First-principles data

According to DFT (r2SCAN), H migration by the interstitial mechanism in VSi2 (P6222) (at the highest saddle for diffusion in three dimensions, H next to 2 Si and 1 V) has a lower local-mode energy ħω_⊥ of hydrogen transverse to the path (frozen host) of 197 meV and an upper local-mode energy ħω_⊥ of hydrogen transverse to the path (frozen host) of 231 meV.
At the PBE0-D3(BJ)//ωB97X-D3(BJ) level, dissociative electron capture by gaseous AlCl2(NH2) to form the AlCl2⁻ anion and neutral NH2 (remark: not checked against measurements) shows a thermochemical onset at 0 K of 2.14 eV.
According to RPBE//r2SCAN+rVV10, the reaction SiH3Cl(g) → SiH3* + Cl* (dissociative adsorption) at two bonded surface atoms (bare Si and bare Si) on otherwise H-covered Si(110) (1.25 nm² cell) (remark: r2SCAN+rVV10 missed its lab check on barriers) has an activation energy from the adsorbed state of 0.16 eV, a saddle-point energy relative to the separated reactants of 0.37 eV, a reverse barrier height Eb,rev of 1.89 eV and an overall activation energy, largest rise from any state to a later one of 0.37 eV.
At the optB88-vdW//r2SCAN+rVV10 level, tricarbonyl(trimethylenemethane)ruthenium adsorbed on a full inhibitor layer of butanal (bound by butanal → C4H7O* + ½ H2; 3.8 per nm²), less one molecule per cell, on bare Ru(0001) surface (1.57 nm² supercell) (remark: not checked against measurements) shows an adsorption energy for molecular (undissociated) adsorption, negative if favorable of -0.63 eV.
At the ωB97M-V without VV10//ωB97X-D3(BJ) level, gaseous PtBr (name: platinum monobromide) shows a permanent dipole moment of 3.72 D.
At the RPBE on rescaled r2SCAN geometries level, (111) cleavage with Ni replacing Cu atoms at the fracture plane in Cu (#225) (1 Ni per 4 primitive in-plane unit cells (planar density 4.52 × 10¹⁴ cm⁻²), electrically neutral cell, fracture plane between layers initially 2.06 Å apart) (remark: the same calculation in r2SCAN missed its lab check) shows an E_seg per Ni atom (bulk → relaxed cleavage surface, negative values weaken cohesion) of 0.24 eV and a relative change in relaxed cleavage energy compared with the pristine crystal of 7.3 %.
At the scalar-relativistic r2SCAN level, a pair of neutral Nb and La atoms in vacuum (head-on impact, CM-frame energies, lowest electronic state obtained) (remark: not checked against measurements; r2SCAN's free La atom has a configuration that isn't the lowest in CCSD(T)) shows a closest-approach distance at 1 eV of 1.864 Å, a closest-approach distance at 3 eV of 1.800 Å, a closest-approach distance at 10 eV of 1.664 Å, a closest-approach distance at 30 eV of 1.477 Å and a closest-approach distance at 100 eV of 1.220 Å.
At the HSE06 + one-dimensional multiphonon theory level, As on Si's site in β-Si3N4 (P63/m) (net spin 1 μB at charge 0 and 0 μB at charge -1, in a metastable form at charge 0) (remark: it has rearranged away from the named sites; one charge is never the lowest (negative U); from an extrapolated curve; other routes probably dominate; near or past the s-wave limit, so it only shows fast capture; such values missed their lab check badly, and real capture can be far faster) shows a direct MPE hole capture cross section at 300 K (initial charge -1) of 5.1e-15 cm², a direct MPE hole capture cross section at 150 K (initial charge -1) of 8.7e-15 cm², a direct MPE hole capture cross section at 450 K (initial charge -1) of 4.5e-15 cm², a hole trapping coefficient at 300 K via direct multiphonon emission, trap charge state -1 prior to capture of 5.9e-08 cm³/s and an activation energy of the hole capture cross section near 300 K for charge state -1 of -0.01 eV.
According to ωB97M-V//ωB97X-D3(BJ), the pre-reaction complex of the gas-phase oxidative addition NiCl2 + SiH4 → NiH(SiH3)Cl2 (triplet state) (remark: not checked against measurements) has a ΔH(298 K) relative to separated reactants of -25.4 kJ mol⁻¹.
At the HSE06 (partly with r2SCAN force constants) + T-matrix and Boltzmann transport level, the In(Mg) defect in rock-salt MgO (defects of charge +1, ignoring scattering from mobile carriers) (remark: the same calculation in r2SCAN missed its lab check on dopants that give free carriers; the defect's scattering is probably a little low) shows a κL at 300 K with 1 × 10¹⁷ defects/cm³ of 54.8 W m⁻¹ K⁻¹, a phonon thermal conductivity at 300 K and a defect density of 1 × 10¹⁸ cm⁻³ of 54.6 W m⁻¹ K⁻¹, a lattice thermal conductivity (LTC) with 1 × 10^19 defects/cm^3 at T = 300 K of 52.3 W m⁻¹ K⁻¹, a phonon thermal conductivity at 300 K and a defect density of 1 × 10²⁰ cm⁻³ of 41.0 W m⁻¹ K⁻¹ and a lattice part of the thermal conductivity at 300 K with 1 × 10²¹ defects per cm³ of 19.2 W m⁻¹ K⁻¹.
According to DFT (r2SCAN), the (100) surface plane of Ga2O3 (#12) (β-gallia-type structure, axes b < c < a, β = 104°, 17.9 Å slab, relaxed in the 1×1 cell, cut between atomic planes 1.83 Å apart, with O outermost on both sides, for the O atom 1.95 Å below the outermost atom) has an out-of-plane displacement Δz from the bulk site (positive outward) of 0.05 Å, a lateral atomic relaxation from the bulk-truncated position of 0.02 Å, a q_Bader of -1.30 e and a minimum O-Ga distance of 1.858 Å.
According to scalar-relativistic r2SCAN, a pair of neutral Mo and Pd atoms in vacuum (lowest-energy electronic state found) has an energy spacing of the two most stable electronic configurations identified at an interatomic distance of 2.2 Å of 0.21 eV.
According to PBEsol on r2SCAN+rVV10 geometries, a shorted capacitor of tetragonal (P4mm) PbTiO3 (001) between RuO2-ended SrRuO3(001) electrodes (17 cation planes thick, ending in PbO, cubic perovskite SrRuO3 strained to fit the film, abrupt single-domain model, with Ba in place of all the outermost cations at its top interface) (remark: not checked against measurements; carriers spilled into the film in r2SCAN+rVV10, so barriers and fields reflect a pinned band edge, not the interface; sensitive to spin; a band edge is near the Fermi level in r2SCAN+rVV10, so carriers may spill into the film; such voltages were far off in lab checks, mostly with the wrong sign) has a built-in potential at zero displacement field (top minus bottom electron barrier) of -0.04 V.
According to PBEsol ΔSCF on r2SCAN+rVV10 geometries, an N atom (in C4H13MoN2; bonded to 2 C and Mo; N-C 1.46 Å, N-Mo 1.90 Å) of the adsorbed product of the step O-Mo(NMe2)3* → O-MoH(NMe2)2* + MeN=CH2 (earlier: Mo(NMe2)4 binds at O-H and loses NMe2 as HNMe2) on α-cristobalite SiO2(101) with 4.9 single silanols per nm² (coverage 0.61 per nm²) (remark: not checked against measurements; not fully relaxed in its magnetic state; the product may have lower forms) has a core-level N 1s binding-energy shift (relative to N bonded to 2 C and Mo in gaseous Mo(NMe2)4) of 1.07 eV.
According to DFT-PBEsol, substitutional Si (Ir site) at the 1/2⟨110⟩ dislocation of 60° character in Ir (#225) (b = 1/2⟨110⟩, ξ ∥ ⟨110⟩, (111) glide plane, defect repeated periodically every 8.1 Å along the line) has a distance between Si and its closest neighboring atom at the core of 2.49 Å, a Löwdin charge on Si at the dislocation core of -0.23 e, a distance of the lowest-energy site from the dislocation core centre of 4.0 Å and an excess Voronoi volume of the lowest-energy site, evaluated in the undecorated dislocation core of -2.1 %.
According to ωB97M-V//ωB97X-D3(BJ), dissociative electron ionisation of an isolated SnOBr molecule giving neutral SnBr, O⁺ and 2 outgoing electrons (remark: not checked against measurements) has a thermochemical onset at 0 K of 17.14 eV.
According to CCSD(T)//ωB97X-D3(BJ), the gas-phase ligand exchange ScCl3 + Si2H6 → ScHCl2 + SiH3SiH2Cl (remark: not checked against measurements) has a ΔH of reaction at 298 K of 140.8 kJ mol⁻¹.
According to rev-vdW-DF2//r2SCAN+rVV10, the reaction SiF4(g) → SiF3* + F* (dissociative adsorption; SiF3 goes to the C atom and F to the Si atom) at two bonded surface atoms (bare Si and bare C) on otherwise H-saturated 4H-SiC(11-20) (1.07 nm² surface cell) (remark: not checked against measurements) has an energy of adsorption before reaction, with negative values for bound states of -0.28 eV and a reaction energy ΔE, separated reactants → product of -2.51 eV.
According to rev-vdW-DF2//r2SCAN+rVV10, the reaction O-H* + SiMe3(NMe2) → O-SiMe3* + HNMe2 (first ligand exchange) on hydroxylated α-Al2O3(1-102), with 4.1 terminal OH and 4.1 bridging OH per nm² (1.22 nm² surface cell) (remark: r2SCAN+rVV10 missed its lab check on barriers; other bonds change too; the saddle may be that of another motion) has an activation energy from the adsorbed state of 0.29 eV, a saddle-point energy relative to the separated reactants of -0.47 eV, an energy barrier of the reverse surface reaction, from adsorbed products of 0.87 eV and an effective energy barrier including the desorption step (largest climb from any state to any later state) of 0.46 eV.
At the DFT (r2SCAN) level, a Ga atom (bonded to 4 O; to 5 O without the defect; 2.24 Å from the defect) at an O vacancy holding one H (charge -1; as H on metal; the missing O was bonded to 2 Ga and 2 Zn; nearest metals Ga at 1.8 Å, Ga at 2.2 Å, Zn at 2.4 Å, Zn at 2.6 Å and Zn at 2.9 Å) in amorphous indium gallium zinc oxide with an atomic ratio of In:Ga:Zn = 1:3:6 (remark: such values missed their lab check; a learned potential made the glass; metals trap two of the electrons, and in HSE06 such forms are almost never as stable as charge +1) shows a ⁷¹Ga quadrupole coupling C_Q (eQV_zz/h) of 11.7 MHz and an EFG asymmetry parameter η of 0.73.
At the HSE06-D3(BJ)//r2SCAN+rVV10 level, the etch step (*Ge)2(*GeH)GeH + H(g) → (*Ge)2GeH2 + *GeH• (H• breaking the Ge-Ge dimer bond) on H-terminated Ge(100)-(2×1) (one H per dimer atom) (1.28 nm² surface cell) (remark: its k-points omit Γ, so the gap may be too wide) shows a calculated gap between the highest occupied and lowest unoccupied levels of the thin slab before reaction, including surface states of 1.74 eV, a highest occupied level of the slab relative to the vacuum level before reaction of -5.11 eV, a vacuum-aligned LUMO level of the starting slab of -3.37 eV and a calculated energy gap Eg of the thin slab with its surface states after reaction, before product desorption of 1.29 eV.
According to r2SCAN+rVV10, wurtzite AlN with Mg on 4.17% of the cation sites and V on 2.08% of the cation sites (stress-free, one quasi-random Al45Mg2VN48 cell) has a density of 3.279 g/cm^3, an effective frequency of polar phonons polarized perpendicular to c of 661 cm^-1 and an effective IR-active phonon frequency for E ∥ c of 602 cm^-1.
At the PBEsol on rescaled r2SCAN geometries level, a free-standing 0.75 nm thick (101) film of Mo2N (I41/amd) (12 atomic layers, both faces Mo-terminated and cut 0.94 Å above the next Mo/N layer, 300 K, current along [1-1-1]) (remark: not checked against measurements) shows a ballistic conductance per unit width for a Fermi level shift of -0.2 eV of 6.56 G₀/nm, a ballistic conductance per unit width for a Fermi level shift of -0.1 eV of 5.35 G₀/nm, a ballistic conductance per unit width for a Fermi level shift of +0.1 eV of 5.30 G₀/nm and a ballistic conductance per unit width for a Fermi level shift of +0.2 eV of 4.55 G₀/nm.
At the B3LYP-D4/C-PCM level, the third transition state for Si–N bond breaking in aqueous silicon nitride etching by H2O with the aid of H2SO4 (cluster model Si(NH2)3-NHSiH3) (3 further explicit waters, etchant at 1 mol/L, its parts already together, associative path; at this point: H transfer) shows a Si–N(leaving group) distance of 1.727 Å and an imaginary frequency magnitude of 182 cm^-1.
According to detailed balance with unit sticking on optB88-vdW//rev-vdW-DF2, HI on Rh(111) (remark: the same calculation in rev-vdW-DF2 missed its lab check on binding energies; some starts fell apart, so it may be short-lived) has a log10(k_des/s⁻¹) at 200 °C of 6.7, a log10(k_des/s⁻¹) at 300 °C of 8.0 and a log10(k_des/s⁻¹) at 400 °C of 8.9.
At the optB88-vdW//rev-vdW-DF2 level, decomposition of adsorbed Mo(C2H5)F2 to adsorbed MoF2 and adsorbed C2H5 on the Mo(110) surface (remark: the same calculation in rev-vdW-DF2 missed its lab check) shows a forward activation barrier from the adsorbed reactant of 0.36 eV.
At the optB88-vdW//rev-vdW-DF2 level, Ta(NH)Cl adsorbed on the N-terminated (10-11) surface of ε-TaN (remark: the same calculation in rev-vdW-DF2 missed its lab check) shows an E_f (vs. Ta(s), HCl(g), NH3(g), H2(g)) of -3.53 eV.
At the scalar-relativistic r2SCAN level, a pair of neutral Cs and Ta atoms in vacuum (spin treatment: unrestricted, state: lowest found) shows an expectation value of S² at a separation of 2.6 Å of 6.04 and an expectation value of S² at a separation of 2.8 Å of 6.05.
According to DFT (r2SCAN), the C(i) defect in Ti (#194) (most favorable position, C 6-fold coordinated by Ti) (remark: rough, from a coarse k-mesh) has a defect relaxation volume of 7.7 Å^3.
At the r2SCAN + SOC + Boltzmann transport with a constant relaxation time level, ZrCo2Si2 (#139) (relaxed using the r2SCAN functional) (remark: the same calculation in r2SCAN missed its lab check on Hall coefficients for a constant mean free path) shows an ordinary Hall coefficient for B ∥ a and ωcτ ≪ 1 at 295 K (RH < 0 for electrons) of 1.34 ×10⁻¹⁰ m³/C, an ordinary weak-field Hall coefficient at 295 K with the field along the c axis (negative for electron-like carriers) of 1.54 ×10⁻¹⁰ m³/C and an orientation-averaged normal Hall coefficient at 295 K (low field, negative for n-type conduction) of 1.40 ×10⁻¹⁰ m³/C.
According to HSE06 on r2SCAN geometries, an O atom (bonded to 1 In and 2 Zn; 2.98 Å from the defect) at interstitial H (charge -1; as a hydroxyl; nearest metals Zn at 2.5 Å, Zn at 2.5 Å, Zn at 2.5 Å, Zn at 2.6 Å and Zn at 3.1 Å) in amorphous indium gallium zinc oxide with an atomic ratio of In:Ga:Zn = 1:1:4 (remark: such values missed their lab check; a learned potential made the glass; metals trap two of the electrons, and in HSE06 such forms are almost never as stable as charge +1; the sign means little, as η is near 1) has a ¹⁷O QCC (C_Q) of 3.44 MHz.
According to DD-r2SCAN, the F(O)–C(O) complex in ordered Hf0.5Zr0.5O2 (#7) (chemically ordered alloy, most stable configuration at every charge state) (remark: the supercell may bias an open shell's anisotropy; not checked against measurements) has a strain derivative of the defect formation energy, dE_f/dε, for biaxial tension in the (001) plane, q = -2, EF at the VBM of -138 meV/% and a formation energy change per unit tensile strain under [100] uniaxial stress, q = -2, EF at the valence band maximum of 32 meV/%.